Calculated properties

| formula | system | functional | remark | reaction energy (from the separated reactants to the adsorbed products) [eV] |
|---|---|---|---|---|
| a-HfO2 with an OH site density of 6.7 sites/nm² | reaction O-H* + HfCl4 → O-HfCl3* + HCl at a full inhibitor layer of butyl(dimethylamino)dimethylsilane (bound by SiMe2(nBu)(NMe2) + H* → SiC6H15* + C2H7N; 2.5 per nm²), slab cell with a surface area of 1.19 nm² | r2SCAN+rVV10 | not checked against measurements; one patch of a glass that a learned potential made; other bonds change too | 0.31 |